Computed values

Crystal & Symmetry & Method & Atomic volume [Å³ per atom] \\
\hline
CdHg3Te4 & R3m, no. 160 & DFT (r2SCAN) & 35.4 \\
antiperovskite Sr3SnO & Pm-3m & SOGGA11-X & 27.5 \\